Within r2SCAN+D3(BJ), H12CuGeN2O6 [P-1] (on the lattice of H12CuSnN2O6) is found to have a m_h* (harmonic average over directions) of 2.439 mₑ and a maximum local spin moment of 0.642 μB.
Within DFT (PBE), ScAlN2 [P3m1] (at 20 GPa) is found to have a m_h* (harmonic average over directions) of 0.410 mₑ.
Within DFT-LDA, Sc2InN3 [C2/m] is found to have a m_h* (harmonic average over directions) of 0.427 mₑ.
Ga3Al5N8 [Cm] (-0.5% biaxial strain in the (001) plane) was studied in DFT (PBEsol), where its m_h* (harmonic average over directions) equals 0.634 mₑ, its E(ε) − E(0) equals 0.700 meV/atom and its ⟨σ_∥⟩ (tension positive) equals -1.964 GPa.
Within DFT (PBEsol), ZrSn3C4 [P-43m] (+1% uniaxial strain along [001]) (remark: doubtful) is found to have a m_h* (harmonic average over directions) of 0.713 mₑ.
Within LDA+U, SnMgO2 [P4mm] (remark: doubtful) is found to have a m_h* (harmonic average over directions) of 1.677 mₑ.
Within DFT (PBEsol), alpha-silicon nitride (+1% uniaxial strain along [1-100]) (remark: doubtful) is found to have a m_h* (harmonic average over directions) of 1.357 mₑ.
Within DFT (PBEsol), ordered Ge0.125Si0.875C [P3m1] is found to have a m_h* (harmonic average over directions) of 0.616 mₑ.
Within r2SCAN meta-GGA, NaCuH2O2 [C2] (remark: doubtful) is found to have a m_h* (harmonic average over directions) of 2.561 mₑ.
Within mBJ, Sc2AlN3 [C2/m] is found to have a m_h* (harmonic average over directions) of 0.393 mₑ.
ordered GeS0.25Se1.75 [C2] (+1.5% biaxial strain in the (010) plane, other dimensions held) was studied in r2SCAN+D3(BJ) (remark: doubtful), where its m_h* (harmonic average over directions) equals 0.559 mₑ.
Mg2AsBr [R-3m] was studied in DFT (PBE) (remark: doubtful), where its m_h* (harmonic average over directions) equals 0.254 mₑ.
Within GLLB-SC, InAlSe2 [Cm] (+1% uniaxial strain along [100]) is found to have a m_h* (harmonic average over directions) of 0.364 mₑ.
Within DFT-LDA, Ba2CaTi3O9 [P4/mmm] is found to have a m_h* (harmonic average over directions) of 1.706 mₑ.
Within DFT (PBEsol), GeSi2O6 [C2] (remark: doubtful) is found to have a m_h* (harmonic average over directions) of 3.296 mₑ.
Within r2SCAN+rVV10, MoSSe [P-6m2] (-0.5% uniaxial strain along [11-20]) is found to have a m_h* (harmonic average over directions) of 0.759 mₑ.
lithium orthotantalate [Pmn21] was studied in r2SCAN meta-GGA (remark: doubtful), where its m_h* (harmonic average over directions) equals 3.638 mₑ.
AlBi2FeO6 [R3] was studied in DFT (PBEsol) (remark: doubtful), where its m_h* (harmonic average over directions) equals 4.059 mₑ.
Within DFT-LDA, chalcopyrite magnesium silicon arsenide [I-42d] is found to have a m_h* (harmonic average over directions) of 0.199 mₑ.
zinc-blende beryllium sulfide [F-43m] (-2% uniaxial strain along [001]) was studied in PBEsol+D3(BJ)-ATM, where its m_h* (harmonic average over directions) equals 0.438 mₑ, its E(ε) − E(0) equals 2.127 meV/atom and its longitudinal stress in uniaxial tension (+) or compression (−) equals -2.417 GPa.
KCuAgI3 [Pmm2] was studied in SCAN, where its m_h* (harmonic average over directions) equals 0.839 mₑ.
scandium tantalate [Cmc21] was studied in DFT (PBEsol) (remark: doubtful), where its m_h* (harmonic average over directions) equals 1.465 mₑ.
ordered Mg2Sn0.5Si0.5O4 [C2/m] was studied in PW91 (remark: doubtful), where its m_h* (harmonic average over directions) equals 3.104 mₑ.
Within r2SCAN meta-GGA, M'-lutetium tantalate [P2/c] (+1% uniaxial strain along [010]) is found to have a m_h* (harmonic average over directions) of 1.799 mₑ, an E(ε) − E(0) of 0.359 meV/atom and a longitudinal stress in uniaxial tension (+) or compression (−) of 0.865 GPa.